| formula | space group | case | theory | result | experiment |
|---|---|---|---|---|---|
| ZrMg$_2$GeO$_6$ | R3 | - | PBE | D$_{calc}$ 4.702 g/cm^3; mean nearest-neighbour distance 1.979 angstrom; unit-cell parameter a 5.203 angstrom; c 13.94 angstrom; average distance from the Zr site to its 6 nearest neighbors 2.126 angstrom | - |
| Hf$_2$PbBaO$_6$ | P4/mmm | - | r2SCAN | D$_{calc}$ 9.233 g/cm^3; mean nearest-neighbour distance 2.249 angstrom; unit-cell parameter a 5.875 angstrom; c 4.156 angstrom; average distance from the Pb site to its 12 nearest neighbors 2.938 angstrom | - |
| Bi$_3$AlIn$_2$ | P3m1 | - | PBEsol | D$_{calc}$ 6.811 g/cm^3; mean nearest-neighbour distance 2.827 angstrom; unit-cell parameter a 4.666 angstrom; c 11.43 angstrom; average distance from the Bi site to its 4 nearest neighbors 2.858 angstrom | - |
| KNaSbNbO6 | F-43m | +3% biaxial strain in the (110) plane | PBE | D$_{calc}$ 4.673 g/cm^3; mean nearest-neighbour distance 2.162 angstrom; min. O–1NN distance 1.999 angstrom; longest O bond length in the first coordination shell 2.083 angstrom; out-of-plane strain ε$_⊥$ for the (110) orientation -1.847 % | - |
| Ga$_2$BaLi$_2$ | I4/mmm | - | PBEsol | D$_{calc}$ 4.157 g/cm^3; mean nearest-neighbour distance 2.752 angstrom; unit-cell parameter a 4.944 angstrom; c 9.498 angstrom; average distance from the Ba site to its 18 nearest neighbors 3.561 angstrom | - |
| CrN | P6$_3$mc | - | PBEsol | D$_{calc}$ 6.958 g/cm^3; mean nearest-neighbour distance 1.964 angstrom; unit-cell parameter a 5.353 angstrom; c 5.078 angstrom; average distance from the Cr site to its 6 nearest neighbors 2.003 angstrom | CrN (fcc, Fm-3m): density 6.14 g/cm³ |
| VTaS$_5$ | Pm | 12 GPa | PBEsol | D$_{calc}$ 6.048 g/cm^3; mean nearest-neighbour distance 2.247 angstrom; min. S–1NN distance 2.130 angstrom; longest S bond length in the first coordination shell 2.421 angstrom; relative volume change -23.20 % | - |
| Ge2As2STe4 | R3m | - | rev-vdW-DF2 | D$_{calc}$ 5.784 g/cm^3; mean nearest-neighbour distance 2.783 angstrom; unit-cell parameter a 4.030 angstrom; c 51.29 angstrom; average distance from the As site to its 6 nearest neighbors 2.916 angstrom | - |